At the r2SCAN level, rhombohedral CaHfAs2 in R-3m shows a colour CIELAB (L*) of 73, a colour CIELAB (a*) of -5, a colour CIELAB (b*) of 19 and a colour CIELAB (C*) of 20. At the r2SCAN level, monoclinic Mg8CuZn2 in C2/m shows a colour CIELAB (L*) of 93, a colour CIELAB (a*) of 0.00, a colour CIELAB (b*) of -1 and a colour CIELAB (C*) of 1. According to r2SCAN, La3Mg3Pd2In in P-62m has a colour CIELAB (L*) of 82, a colour CIELAB (a*) of -2, a colour CIELAB (b*) of 9 and a colour CIELAB (C*) of 9. According to r2SCAN, monoclinic Pd4BiSb in C2/m has a colour CIELAB (L*) of 77, a colour CIELAB (a*) of 4, a colour CIELAB (b*) of -1 and a colour CIELAB (C*) of 4. At the r2SCAN level, orthorhombic Cu3Au2Zn8 in Cmmm shows a colour CIELAB (L*) of 92, a colour CIELAB (a*) of -1, a colour CIELAB (b*) of 9 and a colour CIELAB (C*) of 9. According to r2SCAN, orthorhombic LaPd5Al2 in Immm has a colour CIELAB (L*) of 80, a colour CIELAB (a*) of -1, a colour CIELAB (b*) of -1 and a colour CIELAB (C*) of 2. At the r2SCAN level, MgZrPtZn in F-43m shows a colour CIELAB (L*) of 76, a colour CIELAB (a*) of -5, a colour CIELAB (b*) of 7 and a colour CIELAB (C*) of 8. At the r2SCAN level, AlB2-type ScB2 shows a colour CIELAB (L*) of 69, a colour CIELAB (a*) of -4, a colour CIELAB (b*) of -4 and a colour CIELAB (C*) of 6. At the r2SCAN level, SrZnC in C2/m shows a colour CIELAB (L*) of 79, a colour CIELAB (a*) of -3, a colour CIELAB (b*) of 9 and a colour CIELAB (C*) of 9. According to r2SCAN, rhombohedral Ti2Mo5 in R-3m has a colour CIELAB (L*) of 83, a colour CIELAB (a*) of 0.00, a colour CIELAB (b*) of 3 and a colour CIELAB (C*) of 3. According to r2SCAN, tau-MnAl in P4/mmm has a colour CIELAB (L*) of 76, a colour CIELAB (a*) of 2, a colour CIELAB (b*) of 4 and a colour CIELAB (C*) of 4. At the r2SCAN level, MoRh2Zn2 in Cmmm shows a colour CIELAB (L*) of 86, a colour CIELAB (a*) of -3, a colour CIELAB (b*) of 4 and a colour CIELAB (C*) of 5. At the r2SCAN level, Pd2AuBi2 in P4/mbm shows a colour CIELAB (L*) of 82, a colour CIELAB (a*) of 1, a colour CIELAB (b*) of 0.00 and a colour CIELAB (C*) of 1. At the r2SCAN level, tetragonal NbNiGe in I4/mmm shows a colour CIELAB (L*) of 78, a colour CIELAB (a*) of 1, a colour CIELAB (b*) of -1 and a colour CIELAB (C*) of 1. At the r2SCAN level, orthorhombic Sc2Pt4GaAl in Amm2 shows a colour CIELAB (L*) of 76, a colour CIELAB (a*) of -1, a colour CIELAB (b*) of 4 and a colour CIELAB (C*) of 4. At the r2SCAN level, tetragonal Y4Ru3Pd in P4/mmm shows a colour CIELAB (L*) of 75, a colour CIELAB (a*) of 2, a colour CIELAB (b*) of 9 and a colour CIELAB (C*) of 9. At the r2SCAN level, CoPd4Au in Pmmm shows a colour CIELAB (L*) of 85, a colour CIELAB (a*) of 1, a colour CIELAB (b*) of 5 and a colour CIELAB (C*) of 5. According to r2SCAN, cubic Ba2YRhO6 in Fm-3m has a colour CIELAB (L*) of 44, a colour CIELAB (a*) of 26, a colour CIELAB (b*) of 9 and a colour CIELAB (C*) of 28. At the r2SCAN level, tetragonal HfTi2Nb in P4/mmm shows a colour CIELAB (L*) of 75, a colour CIELAB (a*) of 4, a colour CIELAB (b*) of 0.00 and a colour CIELAB (C*) of 4. According to r2SCAN, trigonal Rb2Hg7 in P-3m1 has a colour CIELAB (L*) of 66, a colour CIELAB (a*) of -4, a colour CIELAB (b*) of -12 and a colour CIELAB (C*) of 12. At the r2SCAN level, CaZn2Sn2 in C2/m shows a colour CIELAB (L*) of 81, a colour CIELAB (a*) of 3, a colour CIELAB (b*) of -3 and a colour CIELAB (C*) of 4. At the r2SCAN level, orthorhombic LaZnGa4 in Cmcm shows a colour CIELAB (L*) of 86, a colour CIELAB (a*) of 0.00, a colour CIELAB (b*) of 2 and a colour CIELAB (C*) of 2. At the r2SCAN level, orthorhombic Hf7As2P2 in Imm2 shows a colour CIELAB (L*) of 75, a colour CIELAB (a*) of 1, a colour CIELAB (b*) of 3 and a colour CIELAB (C*) of 3. At the r2SCAN level, orthorhombic V12GaAs3 in Pmmm shows a colour CIELAB (L*) of 82, a colour CIELAB (a*) of 1, a colour CIELAB (b*) of 1 and a colour CIELAB (C*) of 1. According to r2SCAN, TaFe4Pd in F-43m has a colour CIELAB (L*) of 82, a colour CIELAB (a*) of -3, a colour CIELAB (b*) of 6 and a colour CIELAB (C*) of 7. At the r2SCAN level, La2IrPd3Al4 in P-4m2 shows a colour CIELAB (L*) of 81, a colour CIELAB (a*) of -4, a colour CIELAB (b*) of 12 and a colour CIELAB (C*) of 12. According to r2SCAN, tetragonal Sc2Rh5B2P in P4/mbm has a colour CIELAB (L*) of 76, a colour CIELAB (a*) of -1, a colour CIELAB (b*) of 1 and a colour CIELAB (C*) of 2. At the r2SCAN level, tetragonal Ca2RhAuN in P4/mmm shows a colour CIELAB (L*) of 83, a colour CIELAB (a*) of -3, a colour CIELAB (b*) of 5 and a colour CIELAB (C*) of 6. At the r2SCAN level, tetragonal Ba2MgGa4Al3 in P-4m2 shows a colour CIELAB (L*) of 80, a colour CIELAB (a*) of 0.00, a colour CIELAB (b*) of -2 and a colour CIELAB (C*) of 2. According to r2SCAN, hexagonal Mg2Ge in P-62m has a colour CIELAB (L*) of 81, a colour CIELAB (a*) of -1, a colour CIELAB (b*) of -4 and a colour CIELAB (C*) of 4. According to r2SCAN+rVV10, orthorhombic Sr6PdPt in Amm2 has a colour CIELAB (L*) of 80, a colour CIELAB (a*) of -1, a colour CIELAB (b*) of 16 and a colour CIELAB (C*) of 16. According to r2SCAN, tetragonal Ca2Zn4InAl3 in P-4m2 has a colour CIELAB (L*) of 80, a colour CIELAB (a*) of -3, a colour CIELAB (b*) of 1 and a colour CIELAB (C*) of 3.